Calculated properties

DFT (r2SCAN) predicts that intermetallic SrPd3Ga9 (C2/m, #12) has a mean Bader charge (Sr) of 1.33 e, a mean Bader charge (Pd) of -0.68 e and a mean Bader charge (Ga) of 0.08 e.
r2SCAN+rVV10 predicts that N2H8SnCl6 (Fm-3m, #225) has a mean Bader charge (N) of -1.11 e, a mean Bader charge (H) of 0.49 e, a mean Bader charge (Sn) of 2.13 e and a mean Bader charge (Cl) of -0.64 e.
DFT (r2SCAN) predicts that the rubidium scandium chromium oxide RbScCr2O8 (C2/m, #12) has a mean Bader charge (Rb) of 0.92 e, a mean Bader charge (Sc) of 2.18 e, a mean Bader charge (Cr) of 2.22 e and a mean Bader charge (O) of -0.94 e.
DFT (r2SCAN) gives Ti8Si2Sb (C2/m, #12) a mean Bader charge (Ti) of 0.76 e, a mean Bader charge (Si) of -2.18 e and a mean Bader charge (Sb) of -1.69 e.
DFT (r2SCAN) predicts that the titanium palladium silicide TiPdSi (P2_1/m, #11) has a mean Bader charge (Ti) of 1.44 e, a mean Bader charge (Pd) of -1.04 e and a mean Bader charge (Si) of -0.40 e.
DFT (r2SCAN) gives the sodium aluminum selenide NaAlSe2 (I4/mcm, #140) a mean Bader charge (Na) of 0.87 e, a mean Bader charge (Al) of 2.23 e and a mean Bader charge (Se) of -1.55 e.
DFT (r2SCAN) gives Na3Y3TcO8 (R-3m) a mean Bader charge (Na) of 0.87 e, a mean Bader charge (Y) of 2.17 e, a mean Bader charge (Tc) of 2.00 e and a mean Bader charge (O) of -1.39 e.
DFT (r2SCAN) predicts that Zr2Au3Ga (Fmmm) has a mean Bader charge (Zr) of 1.50 e, a mean Bader charge (Au) of -1.02 e and a mean Bader charge (Ga) of 0.06 e.
DFT (r2SCAN) gives intermetallic La4MgAg3 (Pmmm, #47) a mean Bader charge (La) of 1.14 e, a mean Bader charge (Mg) of -0.24 e and a mean Bader charge (Ag) of -1.44 e.
DFT (r2SCAN) gives the sodium radium hydride NaRaH3 (Pm-3m, #221) a mean Bader charge (Na) of 0.80 e, a mean Bader charge (Ra) of 1.46 e and a mean Bader charge (H) of -0.76 e.
DFT (r2SCAN) gives intermetallic PtCuZn4 (C2/m, #12) a mean Bader charge (Pt) of -1.06 e, a mean Bader charge (Cu) of -0.08 e and a mean Bader charge (Zn) of 0.29 e.
r2SCAN+rVV10 gives the strontium palladium fluoride SrPd2F6 (C2/m, #12) a mean Bader charge (Sr) of 1.74 e, a mean Bader charge (Pd) of 1.16 e and a mean Bader charge (F) of -0.68 e.
r2SCAN+U+rVV10 gives the cesium zinc manganese iodide CsZn2MnI8 (R-3, #148) a mean Bader charge (Cs) of 0.84 e, a mean Bader charge (Zn) of 0.80 e, a mean Bader charge (Mn) of 1.22 e and a mean Bader charge (I) of -0.46 e.
r2SCAN+rVV10 predicts that Na3PaPu2Te6 (C2/m) has a mean Bader charge (Na) of 0.86 e, a mean Bader charge (Pa) of 1.90 e, a mean Bader charge (Pu) of 1.52 e and a mean Bader charge (Te) of -1.25 e.
DFT (r2SCAN) gives SnRb2Ge3O9 (P6_3/m, #176) a mean Bader charge (Rb) of 0.89 e, a mean Bader charge (Sn) of 2.69 e, a mean Bader charge (Ge) of 2.48 e and a mean Bader charge (O) of -1.32 e.
DFT (r2SCAN) gives intermetallic Sc2Mg3Ag3 (R3m, #160) a mean Bader charge (Sc) of 1.44 e, a mean Bader charge (Mg) of 1.26 e and a mean Bader charge (Ag) of -2.22 e.
DFT (r2SCAN) gives the cobalt nickel copper nitride CoNi2CuN (P4/mmm, #123) a mean Bader charge (Co) of 0.60 e, a mean Bader charge (Ni) of 0.35 e, a mean Bader charge (Cu) of -0.01 e and a mean Bader charge (N) of -1.29 e.
r2SCAN+rVV10 predicts that Ag2CaGeSe4 (Pmn2_1, #31) has a mean Bader charge (Ag) of 0.29 e, a mean Bader charge (Ca) of 1.53 e, a mean Bader charge (Ge) of 1.07 e and a mean Bader charge (Se) of -0.79 e.
DFT (r2SCAN) gives intermetallic La2Rh3In5 (Cmc2_1, #36) a mean Bader charge (La) of 1.42 e, a mean Bader charge (Rh) of -1.15 e and a mean Bader charge (In) of 0.12 e.
DFT (r2SCAN) predicts that the yttrium copper tin sulfide YCuSnS3 (Cmcm, #63) has a mean Bader charge (Y) of 1.98 e, a mean Bader charge (Cu) of 0.40 e, a mean Bader charge (Sn) of 1.16 e and a mean Bader charge (S) of -1.18 e.
DFT (r2SCAN) predicts that intermetallic Ba2CaSn2 (C2/m, #12) has a mean Bader charge (Ba) of 1.18 e, a mean Bader charge (Ca) of 1.29 e and a mean Bader charge (Sn) of -1.82 e.
DFT (r2SCAN) predicts that intermetallic Y3Cu2Al4 (C2/m, #12) has a mean Bader charge (Y) of 1.57 e, a mean Bader charge (Cu) of -1.66 e and a mean Bader charge (Al) of -0.35 e.
DFT (r2SCAN) predicts that intermetallic Au7Zn5 (C2/m, #12) has a mean Bader charge (Au) of -0.42 e and a mean Bader charge (Zn) of 0.59 e.
DFT (r2SCAN) gives the ytterbium beryllium hydride YbBe2H6 (P-1, #2) a mean Bader charge (Yb) of 1.59 e, a mean Bader charge (Be) of 1.63 e and a mean Bader charge (H) of -0.81 e.
DFT (r2SCAN) predicts that intermetallic Pd4Ag2Au5 (P-1, #2) has a mean Bader charge (Pd) of 0.02 e, a mean Bader charge (Ag) of 0.24 e and a mean Bader charge (Au) of -0.11 e.
r2SCAN+rVV10 predicts that C12H8ClFN4O7 (P-1, #2) has a mean Bader charge (C) of 0.25 e, a mean Bader charge (H) of 0.28 e, a mean Bader charge (O) of -0.60 e, a mean Bader charge (N) of -0.04 e, a mean Bader charge (Cl) of -0.19 e and a mean Bader charge (F) of -0.68 e.
DFT (r2SCAN) predicts that ordered In0.5Ga0.5 (Pmmn, #59) has a mean Bader charge (In) of 0.12 e and a mean Bader charge (Ga) of -0.12 e.
DFT (r2SCAN) gives HfPdIn (P-62m) a mean Bader charge (Hf) of 1.62 e, a mean Bader charge (Pd) of -1.50 e and a mean Bader charge (In) of -0.12 e.
DFT (r2SCAN) predicts that Y4CO3 (P2/c) has a mean Bader charge (Y) of 1.78 e, a mean Bader charge (C) of -2.41 e and a mean Bader charge (O) of -1.57 e.
r2SCAN+rVV10 predicts that the cesium selenide CsSe2 (C2/c, #15) has a mean Bader charge (Cs) of 0.80 e and a mean Bader charge (Se) of -0.40 e.
r2SCAN+rVV10 predicts that the thallium scandium plutonium sulfide Tl2ScPuS4 (P2/m, #10) has a mean Bader charge (Tl) of 0.60 e, a mean Bader charge (Sc) of 1.87 e, a mean Bader charge (Pu) of 1.79 e and a mean Bader charge (S) of -1.22 e.
r2SCAN+rVV10 gives the cesium rubidium indium bromide CsRb3In2Br6 (C2/m, #12) a mean Bader charge (Cs) of 0.82 e, a mean Bader charge (Rb) of 0.84 e, a mean Bader charge (In) of 0.72 e and a mean Bader charge (Br) of -0.80 e.